When MgAl2Te4 in R-3m, #166 is calculated with rev-vdW-DF2, the magnetic moment per atom is 0.00 Bohr magnetons per atom.

We ran DFT-r2SCAN on La2GdLuO6 in P21/c, #14 (remark: the magnetic order is undecided) and found that its magnetic moment per atom is 0.70 Bohr magnetons per atom.

We ran DFT-r2SCAN on Ba3Dy4O9 in R3, #146 (remark: 4f moments left out) and found that its magnetic moment per atom is 0.00 Bohr magnetons per atom.

We ran r2SCAN+rVV10 on ThSnF8 in Pm and found that its magnetic moment per atom is 0.00 Bohr magnetons per atom.

When Ba2MgB6O12 in R-3, #148 is calculated with DFT-r2SCAN, the magnetic moment per atom is 0.00 Bohr magnetons per atom.

When calcite-type gallium orthoborate is calculated with r2SCAN+rVV10, the magnetic moment per atom is 0.00 Bohr magnetons per atom.

We ran DFT-r2SCAN on yavapaiite-type BaMo(PO4)2 and found that its magnetic moment per atom is 0.00 Bohr magnetons per atom.

When MgSn2O5 in Cmcm, #63 is calculated with r2SCAN+rVV10, the magnetic moment per atom is 0.00 Bohr magnetons per atom.

We ran vdW-DF-cx on antifluorite potassium chloroplatinate and found that its magnetic moment per atom is 0.00 Bohr magnetons per atom.

We ran DFT-r2SCAN on InBS3 in Cc, #9 and found that its magnetic moment per atom is 0.00 Bohr magnetons per atom.

When BaNi2B2 in I4/mmm is calculated with DFT-r2SCAN, the magnetic moment per atom is 0.00 Bohr magnetons per atom.

We ran DFT-r2SCAN on LaIrZnSnSi in P4/nmm and found that its magnetic moment per atom is 0.00 Bohr magnetons per atom.

When LiOH in P42 is calculated with DFT-r2SCAN, the magnetic moment per atom is 0.00 Bohr magnetons per atom.

When 2H-barium nickel trioxide is calculated with DFT-r2SCAN, the magnetic moment per atom is 0.00 Bohr magnetons per atom.

We ran r2SCAN+rVV10 on Ca2MgH2O2 in I4/mmm, #139 and found that its magnetic moment per atom is 0.00 Bohr magnetons per atom.

When cubic Laves phase ThRu2 is calculated with DFT-PBE, the magnetic moment per atom is 0.00 Bohr magnetons per atom.